Compound & Symmetry & Case & Theory & Remark & Result \\
\hline
an adlayer of NiCp on Ni/Si-terminated NiSi(010) (axes b < a < c) & - & 1.73 nm² cell & rev-vdW-DF2 & - & work function (2.3 per nm²) 4.12 eV; mean Bader charge per adsorbate (2.3 per nm²) -0.46 e; work function (2.9 per nm²) 4.09 eV; mean Bader charge per adsorbate (2.9 per nm²) -0.45 e; work function (3.5 per nm²) 4.21 eV; mean Bader charge per adsorbate (3.5 per nm²) -0.42 e \\
O diffusion along the Cu(111)/N-terminated WC-type TaN(0001) coincidence interface & - & coincidence-site match of 4:3 surface cells, θ = 30°, TaN strain -0.6%, -0.6% & RPBE & the same calculation in r2SCAN missed its lab check; an idealized interface & energy of the substitutional O above the most stable state of O there 0.00 eV; energy of the interstitial O above the most stable state of O there 0.18 eV \\
rearranged form of bare C54-TiSi2(001), after adsorbing 11.5 F per nm² & - & removal of one surface atom as TiF4(g), 1.57 nm² cell & r²SCAN+rVV10 & not checked against measurements; a rebuilt layer, which a real surface needn't reach; an upper bound & removal energy (at the easiest site found, with any ligands taken from the surface) 3.96 eV \\
gaseous RuOBr & - & name: bromooxoruthenium & binary-encounter-Bethe (BEB) theory on Hartree-Fock orbitals with an ωB97M-V threshold & not checked against measurements; its ionization threshold is unsure; a ground state's spin is unsure & electron-impact ionization rate coefficient (Maxwellian electrons, kT = 2 eV) 3.3e-16 m³/s \\
α-Al2O3 & R-3c & Cl on O's site next to N on O's site, in its lowest form at each charge & DD-r²SCAN & not checked against measurements & lowest principal value of the elastic dipole (positive if it expands the crystal) (charge 0) 15.6 eV; middle principal value of the elastic dipole (positive if it expands the crystal) (charge 0) 24.3 eV; highest principal value of the elastic dipole (positive if it expands the crystal) (charge 0) 31.5 eV \\
single O$_{2}$ molecule in an interstitial position in amorphous 1:5 In-Zn oxide & - & - & HISS & a learned potential made the glass; not checked against measurements, and a related check on crystals missed & standard deviation over sites beside voids of the transition level (0/-2) 0.26 eV; standard deviation over sites beside voids of the transition level (0/-1) 0.29 eV \\
sp²-bonded a-BN with one extra Sr atom & - & charge q = +2, average of all cells & DD-PBE0 on r²SCAN geometries & not checked against measurements; the glass is a bond-switching model; the glass settles at the lowest site, which raises the barrier & barrier to migrate 10 Å from its lowest site 2.87 eV \\
dissociation of aqueous [Bi(C$_{2}$H$_{5}$NO$_{2}$)(OH)(H$_{2}$O)$_{3}$]²⁺ into [Bi(C$_{2}$H$_{4}$NO$_{2}$)(OH)(H$_{2}$O)$_{3}$]⁺ and H⁺ & - & ligand, in any protonation state: glycinate & ωB97M-V/C-PCM//B3LYP-D4 with no outer waters and a literature proton hydration energy & the same calculation in ωB97M-V/SMD missed its lab check & pKa at 25 °C -4.2 \\
amorphous SiO2 with 4.1 Si-CH3 per nm² & - & one impact of a neutral 25 eV H atom, incident along the normal, aimed at a point 0.1 Å from the highest Si atom, on a line that passes 1.28 Å from H 1.7 Å above the top and 1.40 Å from C 0.8 Å above the top, slab at 0 K, depths below the host's highest atom, negative above it & r²SCAN molecular dynamics & the pseudopotentials make the closest collision's repulsion too low; one trajectory, not a mean; a learned potential made the glass & gain in potential energy (at 5.8 fs) 12.42 eV; gain in potential energy (at 6.4 fs) 23.45 eV; gain in potential energy (at 7.5 fs) 4.63 eV; gain in potential energy (at 8.5 fs) 1.24 eV; gain in potential energy (at 10.5 fs) 0.65 eV; gain in potential energy (at 11.5 fs) 0.91 eV \\
rhombohedral TiBaO$_{3}$ & - & phosphorus interstitial & r²SCAN with HSE06 band edges + a polaron self-interaction correction & a lower state may be missing; the host's gap is unsure & transition level above valence band (+3/+2) 3.50 eV; transition level below conduction band (+3/+2) 0.46 eV \\
anatase (TiO$_{2}$) & - & vanadium incorporated on the titanium sublattice, spin state with total moment 1 μB for defect charge +2 and 0 μB for defect charge +1 & DD-r²SCAN + one-dimensional multiphonon theory with HSE06 coupling & the same atoms are lower as another defect; the host also self-traps holes; from an extrapolated curve; such values missed their lab check badly, and real capture can be far faster & direct multiphonon capture cross-section at 300 K (hole capture at charge +1) 9.9e-16 cm² \\
dangling bond of N3≡Ga• type near the SiO$_{2}$ interface with both polar faces of Al$_{0.25}$Ga$_{0.75}$N & - & 0.6 Å into the Al0.25Ga0.75N from interface 1, the metal face, (0001), of Al0.25Ga0.75N against SiO2, total charge 0, reaction: among the atoms of Ga• + H2S, a step that breaks Ga-O and S-H and forms Al-S, Ga-O and O-H & LC-ωPBE & one path at one site in one model; a more direct path may be much lower; more than one step, with one saddle converged; not checked against measurements & forward barrier 1.38 eV; reverse barrier 1.44 eV \\